First-principles data

r²SCAN gives a Zn atom (bonded to 3 O; 3.88 Å from the defect) at an O vacancy holding one H (charge -1; as H on metal; the missing O was bonded to 1 Ga and 2 Zn; nearest metals Zn at 1.6 Å, Ga at 1.7 Å, Zn at 2.1 Å, Zn at 2.8 Å and Zn at 3.7 Å) in underdense amorphous InGaZnO4 of density 5.24 g/cm³ (remark: such values missed their lab check; a learned potential made the glass; it may ionize in a larger cell; metals trap two of the electrons, and in HSE06 such forms are almost never as stable as charge +1) a ⁶⁷Zn quadrupolar coupling constant C_Q of 51.7 MHz and an EFG asymmetry parameter η of 0.47.